{"compound": "WMoC2", "space_group": "R-3m", "system": "on the lattice of TaMoC2", "method": "DFT-PBEsol", "computed band gap Eg [eV]": 0.0, "expt.": "unstrained WMoC2 (hexagonal, P-6m2): band gap 0 eV (a metal, no gap)"}
{"compound": "ordered W0.25Mo0.75S1.5Se0.5", "space_group": "Pm, no. 6", "system": "+0.5% uniaxial strain along [010]", "method": "GW (G0W0@PBE)", "computed band gap Eg [eV]": 1.3}
{"compound": "SiC", "space_group": "P3m1, no. 156", "system": "+1.5% biaxial strain in the (0001) plane, other dimensions held", "method": "PBE0@PBE", "computed band gap Eg [eV]": 3.3, "expt.": "unstrained SiC (phase not stated): band gap 3.0 eV (indirect, at low temperature)"}
{"compound": "epsilon-Ti2N", "space_group": "P42/mnm, no. 136", "system": "+3% uniaxial strain along [100], other dimensions held", "method": "DFT (LDA)", "computed band gap Eg [eV]": 0.0}